Sr2Pt2Cd (Immm), r2SCAN structure, axes a < b < c by r2SCAN + Boltzmann transport with a constant mean free path (remark: this method missed its lab check; a component's sign depends on the scattering that is assumed) → ordinary Hall coefficient R0 at 295 K in a weak field parallel to a (negative for electron-like carriers) -0.293 ×10⁻¹⁰ m³/C, weak-field ordinary Hall coefficient at 295 K with the magnetic field along the b axis -1.55 ×10⁻¹⁰ m³/C, ordinary Hall resistivity per unit field ρH/B at 295 K for weak B along c (negative for electron-like conduction) -0.844 ×10⁻¹⁰ m³/C, 295 K ordinary Hall coeff. (low field, avg. over directions, − for electrons, + for holes) -0.896 ×10⁻¹⁰ m³/C
NaAlSi (P4/nmm, tetragonal), cell and coordinates from the r²SCAN meta-GGA by r2SCAN + Boltzmann transport with a constant mean free path (remark: this method missed its lab check; a component's sign depends on the scattering that is assumed; so anisotropic that a polycrystal's value can lie far from the mean) → ordinary Hall coefficient R0 at 295 K in a weak field parallel to a (negative for electron-like carriers) 227 ×10⁻¹⁰ m³/C, ordinary Hall resistivity per unit field ρH/B at 295 K for weak B along c (negative for electron-like conduction) 1.15 ×10⁻¹⁰ m³/C, 295 K ordinary Hall coeff. (low field, avg. over directions, − for electrons, + for holes) 152 ×10⁻¹⁰ m³/C
TaIrSi (Pnma), r2SCAN structure, axes b < a < c by HSE06 + Boltzmann transport with a constant mean free path (remark: the same calculation in r2SCAN missed its lab check; a component's sign depends on the scattering that is assumed) → ordinary Hall coefficient R0 at 295 K in a weak field parallel to a (negative for electron-like carriers) -2.91 ×10⁻¹⁰ m³/C, weak-field ordinary Hall coefficient at 295 K with the magnetic field along the b axis 4.97 ×10⁻¹⁰ m³/C, ordinary Hall resistivity per unit field ρH/B at 295 K for weak B along c (negative for electron-like conduction) -13.2 ×10⁻¹⁰ m³/C, 295 K ordinary Hall coeff. (low field, avg. over directions, − for electrons, + for holes) -3.70 ×10⁻¹⁰ m³/C
LaMg4Cu (P-62m, hexagonal), cell and coordinates from the r²SCAN meta-GGA by PBEsol + Boltzmann transport with a constant mean free path (remark: the same calculation in r2SCAN missed its lab check; so anisotropic that a polycrystal's value can lie far from the mean) → ordinary Hall coefficient R0 at 295 K in a weak field parallel to a (negative for electron-like carriers) 1.10 ×10⁻¹⁰ m³/C, ordinary Hall resistivity per unit field ρH/B at 295 K for weak B along c (negative for electron-like conduction) 8.86 ×10⁻¹⁰ m³/C, 295 K ordinary Hall coeff. (low field, avg. over directions, − for electrons, + for holes) 3.69 ×10⁻¹⁰ m³/C
B33 ZrPd, after r2SCAN structural relaxation, unit cell with a < c < b by r2SCAN + Boltzmann transport with a constant relaxation time (remark: this method missed its lab check on Hall coefficients for a constant mean free path; the lattice has imaginary phonons at 295 K in one or more functionals) → ordinary Hall coefficient R0 at 295 K in a weak field parallel to a (negative for electron-like carriers) -6.37 ×10⁻¹⁰ m³/C, weak-field ordinary Hall coefficient at 295 K with the magnetic field along the b axis 0.133 ×10⁻¹⁰ m³/C, ordinary Hall resistivity per unit field ρH/B at 295 K for weak B along c (negative for electron-like conduction) -4.10 ×10⁻¹⁰ m³/C, 295 K ordinary Hall coeff. (low field, avg. over directions, − for electrons, + for holes) -3.45 ×10⁻¹⁰ m³/C
Mg5Ga2 (Ibam), r2SCAN structure, axes c < a < b by r2SCAN + spin-orbit coupling + Boltzmann transport with a constant relaxation time (remark: the same calculation in r2SCAN missed its lab check on Hall coefficients for a constant mean free path; the mean Hall coefficient's sign depends on the scattering that is assumed) → ordinary Hall coefficient R0 at 295 K in a weak field parallel to a (negative for electron-like carriers) -1.16 ×10⁻¹⁰ m³/C, weak-field ordinary Hall coefficient at 295 K with the magnetic field along the b axis -2.31 ×10⁻¹⁰ m³/C, ordinary Hall resistivity per unit field ρH/B at 295 K for weak B along c (negative for electron-like conduction) 0.823 ×10⁻¹⁰ m³/C, 295 K ordinary Hall coeff. (low field, avg. over directions, − for electrons, + for holes) -0.884 ×10⁻¹⁰ m³/C
K3Au5Pb (Imma, orthorhombic), after r2SCAN structural relaxation, unit cell with a < c < b by r2SCAN + spin-orbit coupling + Boltzmann transport with a constant mean free path (remark: the same calculation in r2SCAN missed its lab check; a component's sign depends on the scattering that is assumed; so anisotropic that a polycrystal's value can lie far from the mean) → ordinary Hall coefficient R0 at 295 K in a weak field parallel to a (negative for electron-like carriers) -55.6 ×10⁻¹⁰ m³/C, weak-field ordinary Hall coefficient at 295 K with the magnetic field along the b axis -8.50 ×10⁻¹⁰ m³/C, ordinary Hall resistivity per unit field ρH/B at 295 K for weak B along c (negative for electron-like conduction) -51.7 ×10⁻¹⁰ m³/C, 295 K ordinary Hall coeff. (low field, avg. over directions, − for electrons, + for holes) -38.6 ×10⁻¹⁰ m³/C
Pd2Al (Pnma, orthorhombic), structure optimized with r2SCAN, axes chosen so that c > a > b by r2SCAN + Boltzmann transport with a constant mean free path (remark: this method missed its lab check; the mean Hall coefficient's sign depends on the scattering that is assumed; the bands' parts of the mean Hall coefficient nearly cancel, so unequal scattering could change even its sign) → ordinary Hall coefficient R0 at 295 K in a weak field parallel to a (negative for electron-like carriers) 0.812 ×10⁻¹⁰ m³/C, weak-field ordinary Hall coefficient at 295 K with the magnetic field along the b axis -1.70 ×10⁻¹⁰ m³/C, ordinary Hall resistivity per unit field ρH/B at 295 K for weak B along c (negative for electron-like conduction) 0.012 ×10⁻¹⁰ m³/C, 295 K ordinary Hall coeff. (low field, avg. over directions, − for electrons, + for holes) -0.290 ×10⁻¹⁰ m³/C
SrAg5 (P6/mmm, hexagonal), cell and coordinates from the r²SCAN meta-GGA by LAK + Boltzmann transport with a constant relaxation time (remark: the same calculation in r2SCAN missed its lab check on Hall coefficients for a constant mean free path) → ordinary Hall coefficient R0 at 295 K in a weak field parallel to a (negative for electron-like carriers) -0.479 ×10⁻¹⁰ m³/C, ordinary Hall resistivity per unit field ρH/B at 295 K for weak B along c (negative for electron-like conduction) -1.94 ×10⁻¹⁰ m³/C, 295 K ordinary Hall coeff. (low field, avg. over directions, − for electrons, + for holes) -0.965 ×10⁻¹⁰ m³/C
MoSi2-type Hf2Cu (I4/mmm), r2SCAN structure by HSE06 + Boltzmann transport with a constant mean free path (remark: the same calculation in r2SCAN missed its lab check; a component's sign depends on the scattering that is assumed) → ordinary Hall coefficient R0 at 295 K in a weak field parallel to a (negative for electron-like carriers) 3.20 ×10⁻¹⁰ m³/C, ordinary Hall resistivity per unit field ρH/B at 295 K for weak B along c (negative for electron-like conduction) 0.929 ×10⁻¹⁰ m³/C, 295 K ordinary Hall coeff. (low field, avg. over directions, − for electrons, + for holes) 2.44 ×10⁻¹⁰ m³/C
CaAu2 (Imma, orthorhombic), crystal structure from r²SCAN, cell edges a, b, c in order of increasing length by LAK + Boltzmann transport with a constant mean free path (remark: the same calculation in r2SCAN missed its lab check) → ordinary Hall coefficient R0 at 295 K in a weak field parallel to a (negative for electron-like carriers) -4.55 ×10⁻¹⁰ m³/C, weak-field ordinary Hall coefficient at 295 K with the magnetic field along the b axis -2.23 ×10⁻¹⁰ m³/C, ordinary Hall resistivity per unit field ρH/B at 295 K for weak B along c (negative for electron-like conduction) -3.66 ×10⁻¹⁰ m³/C, 295 K ordinary Hall coeff. (low field, avg. over directions, − for electrons, + for holes) -3.48 ×10⁻¹⁰ m³/C
Rh3In2S2 (R-3m), r2SCAN structure by HSE06 + Boltzmann transport with a constant mean free path (remark: the same calculation in r2SCAN missed its lab check) → ordinary Hall coefficient R0 at 295 K in a weak field parallel to a (negative for electron-like carriers) 4.56 ×10⁻¹⁰ m³/C, ordinary Hall resistivity per unit field ρH/B at 295 K for weak B along c (negative for electron-like conduction) 7.02 ×10⁻¹⁰ m³/C, 295 K ordinary Hall coeff. (low field, avg. over directions, − for electrons, + for holes) 5.38 ×10⁻¹⁰ m³/C
LaRh2B2C (I4/mmm), r2SCAN structure by HSE06 + Boltzmann transport with a constant mean free path (remark: the same calculation in r2SCAN missed its lab check) → ordinary Hall coefficient R0 at 295 K in a weak field parallel to a (negative for electron-like carriers) 1.48 ×10⁻¹⁰ m³/C, ordinary Hall resistivity per unit field ρH/B at 295 K for weak B along c (negative for electron-like conduction) 2.65 ×10⁻¹⁰ m³/C, 295 K ordinary Hall coeff. (low field, avg. over directions, − for electrons, + for holes) 1.87 ×10⁻¹⁰ m³/C
PtPb (P63/mmc), r2SCAN structure by PBEsol + Boltzmann transport with a constant relaxation time (remark: the same calculation in r2SCAN missed its lab check on Hall coefficients for a constant mean free path; the mean Hall coefficient's sign depends on the scattering that is assumed) → ordinary Hall coefficient R0 at 295 K in a weak field parallel to a (negative for electron-like carriers) 0.199 ×10⁻¹⁰ m³/C, ordinary Hall resistivity per unit field ρH/B at 295 K for weak B along c (negative for electron-like conduction) 0.020 ×10⁻¹⁰ m³/C, 295 K ordinary Hall coeff. (low field, avg. over directions, − for electrons, + for holes) 0.139 ×10⁻¹⁰ m³/C
LiPd2Tl (I4/mmm, tetragonal) by r2SCAN + Boltzmann transport with electron-phonon scattering (remark: this method missed its lab check on Hall coefficients for a constant mean free path; so anisotropic that a polycrystal's value can lie far from the mean) → ordinary Hall coefficient R0 at 295 K in a weak field parallel to a (negative for electron-like carriers) -0.901 ×10⁻¹⁰ m³/C, ordinary Hall resistivity per unit field ρH/B at 295 K for weak B along c (negative for electron-like conduction) 0.971 ×10⁻¹⁰ m³/C, 295 K ordinary Hall coeff. (low field, avg. over directions, − for electrons, + for holes) -0.277 ×10⁻¹⁰ m³/C, 295 K Hall mobility calculated from directional means (phonon scattering only) 5.3 cm²/Vs
KCu4As2 (R-3m, rhombohedral), cell and coordinates from the r²SCAN meta-GGA by r2SCAN + spin-orbit coupling + Boltzmann transport with a constant relaxation time (remark: the same calculation in r2SCAN missed its lab check on Hall coefficients for a constant mean free path; the mean Hall coefficient's sign depends on the scattering that is assumed; so anisotropic that a polycrystal's value can lie far from the mean; numerically unsure, as it hardly conducts in one direction) → ordinary Hall coefficient R0 at 295 K in a weak field parallel to a (negative for electron-like carriers) -2.56 ×10⁻¹⁰ m³/C, ordinary Hall resistivity per unit field ρH/B at 295 K for weak B along c (negative for electron-like conduction) 3.96 ×10⁻¹⁰ m³/C, 295 K ordinary Hall coeff. (low field, avg. over directions, − for electrons, + for holes) -0.385 ×10⁻¹⁰ m³/C
Cu3Sn (P6_3/mmc, hexagonal), cell and coordinates from the r²SCAN meta-GGA by r2SCAN + spin-orbit coupling + Boltzmann transport with a constant relaxation time (remark: the same calculation in r2SCAN missed its lab check on Hall coefficients for a constant mean free path) → ordinary Hall coefficient R0 at 295 K in a weak field parallel to a (negative for electron-like carriers) 1.09 ×10⁻¹⁰ m³/C, ordinary Hall resistivity per unit field ρH/B at 295 K for weak B along c (negative for electron-like conduction) 0.784 ×10⁻¹⁰ m³/C, 295 K ordinary Hall coeff. (low field, avg. over directions, − for electrons, + for holes) 0.990 ×10⁻¹⁰ m³/C
La2MgNi2 (P4/mbm, tetragonal), cell and coordinates from the r²SCAN meta-GGA by PBEsol + Boltzmann transport with a constant mean free path (remark: the same calculation in r2SCAN missed its lab check) → ordinary Hall coefficient R0 at 295 K in a weak field parallel to a (negative for electron-like carriers) -0.782 ×10⁻¹⁰ m³/C, ordinary Hall resistivity per unit field ρH/B at 295 K for weak B along c (negative for electron-like conduction) -0.704 ×10⁻¹⁰ m³/C, 295 K ordinary Hall coeff. (low field, avg. over directions, − for electrons, + for holes) -0.756 ×10⁻¹⁰ m³/C
BaRu3Sn6 (Cmcm), r2SCAN structure, axes c < a < b by HSE06 + Boltzmann transport with a constant relaxation time (remark: the same calculation in r2SCAN missed its lab check on Hall coefficients for a constant mean free path; so anisotropic that a polycrystal's value can lie far from the mean) → ordinary Hall coefficient R0 at 295 K in a weak field parallel to a (negative for electron-like carriers) -11.6 ×10⁻¹⁰ m³/C, weak-field ordinary Hall coefficient at 295 K with the magnetic field along the b axis 9.84 ×10⁻¹⁰ m³/C, ordinary Hall resistivity per unit field ρH/B at 295 K for weak B along c (negative for electron-like conduction) 30.8 ×10⁻¹⁰ m³/C, 295 K ordinary Hall coeff. (low field, avg. over directions, − for electrons, + for holes) 9.68 ×10⁻¹⁰ m³/C
MgHg (Pm-3m), r2SCAN structure by PBEsol + Boltzmann transport with a constant mean free path (remark: the same calculation in r2SCAN missed its lab check; the mean Hall coefficient's sign depends on the scattering that is assumed) → ordinary RH at 295 K (low-field limit, negative if electron-like) -0.270 ×10⁻¹⁰ m³/C
D022 Al3V, cell and coordinates from the r²SCAN meta-GGA by LAK + Boltzmann transport with a constant mean free path (remark: the same calculation in r2SCAN missed its lab check; the mean Hall coefficient's sign depends on the scattering that is assumed) → ordinary Hall coefficient R0 at 295 K in a weak field parallel to a (negative for electron-like carriers) -4.89 ×10⁻¹⁰ m³/C, ordinary Hall resistivity per unit field ρH/B at 295 K for weak B along c (negative for electron-like conduction) 46.9 ×10⁻¹⁰ m³/C, 295 K ordinary Hall coeff. (low field, avg. over directions, − for electrons, + for holes) 12.4 ×10⁻¹⁰ m³/C
Hf5Sn4 (P6_3/mcm, hexagonal), cell and coordinates from the r²SCAN meta-GGA by LAK + Boltzmann transport with a constant relaxation time (remark: the same calculation in r2SCAN missed its lab check on Hall coefficients for a constant mean free path; so anisotropic that a polycrystal's value can lie far from the mean) → ordinary Hall coefficient R0 at 295 K in a weak field parallel to a (negative for electron-like carriers) 3.27 ×10⁻¹⁰ m³/C, ordinary Hall resistivity per unit field ρH/B at 295 K for weak B along c (negative for electron-like conduction) -0.805 ×10⁻¹⁰ m³/C, 295 K ordinary Hall coeff. (low field, avg. over directions, − for electrons, + for holes) 1.91 ×10⁻¹⁰ m³/C
KRh2P2 (I4/mmm), r2SCAN structure by LAK + Boltzmann transport with a constant mean free path (remark: the same calculation in r2SCAN missed its lab check; a component's sign depends on the scattering that is assumed; so anisotropic that a polycrystal's value can lie far from the mean; numerically unsure, as it hardly conducts in one direction) → ordinary Hall coefficient R0 at 295 K in a weak field parallel to a (negative for electron-like carriers) -3.28 ×10⁻¹⁰ m³/C, ordinary Hall resistivity per unit field ρH/B at 295 K for weak B along c (negative for electron-like conduction) -7.25 ×10⁻¹⁰ m³/C, 295 K ordinary Hall coeff. (low field, avg. over directions, − for electrons, + for holes) -4.60 ×10⁻¹⁰ m³/C
1T-RhTe2 (P-3m1), r2SCAN structure by HSE06 + Boltzmann transport with a constant mean free path (remark: the same calculation in r2SCAN missed its lab check; without dispersion, so weakly bound layers or chains may lie too far apart) → ordinary Hall coefficient R0 at 295 K in a weak field parallel to a (negative for electron-like carriers) 1.67 ×10⁻¹⁰ m³/C, ordinary Hall resistivity per unit field ρH/B at 295 K for weak B along c (negative for electron-like conduction) 4.11 ×10⁻¹⁰ m³/C, 295 K ordinary Hall coeff. (low field, avg. over directions, − for electrons, + for holes) 2.48 ×10⁻¹⁰ m³/C
BaPtIn2 (Cmcm, orthorhombic), after r2SCAN structural relaxation, unit cell with a < c < b by HSE06 + Boltzmann transport with a constant mean free path (remark: the same calculation in r2SCAN missed its lab check; the mean Hall coefficient's sign depends on the scattering that is assumed) → ordinary Hall coefficient R0 at 295 K in a weak field parallel to a (negative for electron-like carriers) -5.29 ×10⁻¹⁰ m³/C, weak-field ordinary Hall coefficient at 295 K with the magnetic field along the b axis 2.17 ×10⁻¹⁰ m³/C, ordinary Hall resistivity per unit field ρH/B at 295 K for weak B along c (negative for electron-like conduction) 0.821 ×10⁻¹⁰ m³/C, 295 K ordinary Hall coeff. (low field, avg. over directions, − for electrons, + for holes) -0.766 ×10⁻¹⁰ m³/C
L12 ScIr3 (Pm-3m, cubic), cell and coordinates from the r²SCAN meta-GGA by LAK + Boltzmann transport with a constant mean free path (remark: the same calculation in r2SCAN missed its lab check) → ordinary RH at 295 K (low-field limit, negative if electron-like) 0.550 ×10⁻¹⁰ m³/C
delta-Ga, cell and coordinates from the r²SCAN meta-GGA by LAK + Boltzmann transport with a constant relaxation time (remark: the same calculation in r2SCAN missed its lab check on Hall coefficients for a constant mean free path; the mean Hall coefficient's sign depends on the scattering that is assumed) → ordinary Hall coefficient R0 at 295 K in a weak field parallel to a (negative for electron-like carriers) 0.190 ×10⁻¹⁰ m³/C, ordinary Hall resistivity per unit field ρH/B at 295 K for weak B along c (negative for electron-like conduction) 1.68 ×10⁻¹⁰ m³/C, 295 K ordinary Hall coeff. (low field, avg. over directions, − for electrons, + for holes) 0.688 ×10⁻¹⁰ m³/C
Hf2CuGe4 (Cmcm, orthorhombic), at the r2SCAN equilibrium geometry, lattice constants ordered c < a < b by r2SCAN + spin-orbit coupling + Boltzmann transport with a constant mean free path (remark: the same calculation in r2SCAN missed its lab check; a component's sign depends on the scattering that is assumed; so anisotropic that a polycrystal's value can lie far from the mean) → ordinary Hall coefficient R0 at 295 K in a weak field parallel to a (negative for electron-like carriers) 11.0 ×10⁻¹⁰ m³/C, weak-field ordinary Hall coefficient at 295 K with the magnetic field along the b axis 2.11 ×10⁻¹⁰ m³/C, ordinary Hall resistivity per unit field ρH/B at 295 K for weak B along c (negative for electron-like conduction) 12.4 ×10⁻¹⁰ m³/C, 295 K ordinary Hall coeff. (low field, avg. over directions, − for electrons, + for holes) 8.49 ×10⁻¹⁰ m³/C
ScAuGe (P6_3mc, hexagonal), cell and coordinates from the r²SCAN meta-GGA by r2SCAN + Boltzmann transport with a constant mean free path (remark: this method missed its lab check; its Fermi surface is small, so slight doping could change this greatly; a component's sign depends on the scattering that is assumed; the bands' parts of the mean Hall coefficient nearly cancel, so unequal scattering could change even its sign) → ordinary Hall coefficient R0 at 295 K in a weak field parallel to a (negative for electron-like carriers) -30.9 ×10⁻¹⁰ m³/C, ordinary Hall resistivity per unit field ρH/B at 295 K for weak B along c (negative for electron-like conduction) 150 ×10⁻¹⁰ m³/C, 295 K ordinary Hall coeff. (low field, avg. over directions, − for electrons, + for holes) 29.4 ×10⁻¹⁰ m³/C
Ca2Os3B5 (C2, monoclinic), r2SCAN-relaxed structure, b < c < a by PBEsol + Boltzmann transport with a constant mean free path (remark: the same calculation in r2SCAN missed its lab check; the mean Hall coefficient's sign depends on the scattering that is assumed) → 295 K ordinary Hall coeff. (low field, avg. over directions, − for electrons, + for holes) -0.082 ×10⁻¹⁰ m³/C
Y11Ni4In9 (Cmmm, orthorhombic), at the r2SCAN equilibrium geometry, lattice constants ordered c < a < b by LAK + Boltzmann transport with a constant relaxation time (remark: the same calculation in r2SCAN missed its lab check on Hall coefficients for a constant mean free path; the mean Hall coefficient's sign depends on the scattering that is assumed; so anisotropic that a polycrystal's value can lie far from the mean) → ordinary Hall coefficient R0 at 295 K in a weak field parallel to a (negative for electron-like carriers) -5.20 ×10⁻¹⁰ m³/C, weak-field ordinary Hall coefficient at 295 K with the magnetic field along the b axis -6.93 ×10⁻¹⁰ m³/C, ordinary Hall resistivity per unit field ρH/B at 295 K for weak B along c (negative for electron-like conduction) 7.06 ×10⁻¹⁰ m³/C, 295 K ordinary Hall coeff. (low field, avg. over directions, − for electrons, + for holes) -1.69 ×10⁻¹⁰ m³/C
TiPdSi (Pnma), r2SCAN structure, axes b < a < c by LAK + Boltzmann transport with a constant mean free path (remark: the same calculation in r2SCAN missed its lab check; a component's sign depends on the scattering that is assumed) → ordinary Hall coefficient R0 at 295 K in a weak field parallel to a (negative for electron-like carriers) 20.5 ×10⁻¹⁰ m³/C, weak-field ordinary Hall coefficient at 295 K with the magnetic field along the b axis 97.2 ×10⁻¹⁰ m³/C, ordinary Hall resistivity per unit field ρH/B at 295 K for weak B along c (negative for electron-like conduction) 36.3 ×10⁻¹⁰ m³/C, 295 K ordinary Hall coeff. (low field, avg. over directions, − for electrons, + for holes) 51.3 ×10⁻¹⁰ m³/C